Calculated properties

CaAl2Si2-type BaCd₂As₂, Cdᵢ defect, at the chemical potential limit most favorable to the defect / r2SCAN+rVV10 with HSE06 band edges (remark: further charges may be stable) / formation energy in the +2 charge state with the Fermi level at the valence band maximum: 0.63 eV / formation energy in the +1 charge state with the Fermi level at the valence band maximum: 1.38 eV / formation energy in the 0 charge state with the Fermi level at the valence band maximum: 2.35 eV
orthorhombic yttrium fluoride in Pnma, #62, interstitial nickel diffusion, q = 0 / r²SCAN / migration barrier along [0 1 0]: 0.77 eV / upper bound on the 3D migration barrier: 1.15 eV
monoclinic lanthanum diarsenide in P2₁/c, #14, P_As defect, Wyck. 4e, frac. coords 0.46 0.15 0.67, defect's lowest-energy growth limit / r2SCAN+rVV10 with HSE06 band edges / defect formation enthalpy with the Fermi energy at midgap: 0.09 eV
CaH2P2O7 in C2/c, N on O's site, site 4e at 0 0.53 0.25 / r2SCAN with HSE06 band edges / no. of unpaired electrons for defect charge +3: 0.00 / no. of unpaired electrons for defect charge +2: 1 / no. of unpaired electrons for defect charge +1: 0.00 / no. of unpaired electrons for defect charge 0: 1 / no. of unpaired electrons for defect charge -1: 0.00
o-hafnia in Pca2₁, #29, Ru_Hf defect / HSE06 / (+/2+) thermodynamic transition level above the valence band edge: 0.45 eV / (+/2+) thermodynamic transition level below the conduction band edge: 5.64 eV / (0/+) thermodynamic transition level above the valence band edge: 1.78 eV / donor ionization energy (0/+): 4.30 eV / acceptor ionization energy (-/0): 2.57 eV / (-/0) thermodynamic transition level below the conduction band edge: 3.51 eV
Y(NO3)3 in P21/c, (101) surface, ending in half a plane of O over half a plane of N2O4, YO, half a plane of O and NO / r2SCAN+rVV10 / position of filled surface states above the valence band edge: 0.65 eV / average surface stress (fxx + fyy)/2 (positive in tension): 0.1 N/m
Ti4Fe5Al in P4/mmm, (001) surface, ending in Al over Fe / r²SCAN / vacuum work function: 3.18 eV
Y3Rh3Ga8 in Immm, (100) surface, ending in Y3Rh3Ga8 over Y3Rh3Ga8 / r²SCAN / vacuum work function: 4.21 eV
orthorhombic InSbS₄ in Imma, #74, (010) face, terminated by a half-occupied layer of SbS₂, with S beneath, from the bulk band edges / HSE06 / E_vac − E_CBM: 6.26 eV
rhombohedral MgZnTeSe in R3m, #160, N_Te defect, at the chemical potential limit most favorable to the defect / r2SCAN+rVV10 with HSE06 band edges / formation energy in the 0 charge state with the Fermi level at the valence band maximum: 2.83 eV / formation energy in the -1 charge state with the Fermi level at the valence band maximum: 2.94 eV
tetragonal BaZnPF in P4/nmm, #129, V_P defect, at the chemical potential limit most favorable to the defect / r2SCAN with HSE06 band edges (remark: further charges may be stable) / formation energy in the +3 charge state with the Fermi level at the valence band maximum: 0.55 eV / formation energy in the +2 charge state with the Fermi level at the valence band maximum: 0.30 eV / formation energy in the +1 charge state with the Fermi level at the valence band maximum: 0.13 eV / formation energy in the 0 charge state with the Fermi level at the valence band maximum: 1.34 eV
cubic ordered In₀.₈₇₅Al₀.₁₂₅As in F4̄3m, #216, C_As defect, crystallographic site 16e, x/a = 0.88, y/b = 0.88, z/c = 0.88 / HSE06 / acceptor ionization energy (-/0): 0.04 eV / (-/0) thermodynamic transition level below the conduction band edge: 0.66 eV